Task: estimate the DFT-PBEsol result for Pb substituting for Ge in Co3PdGeSi3 (space group R3) (1 in 4).
Answer: density of states within about 0.4 eV of the Fermi energy 0.383 states/eV per atom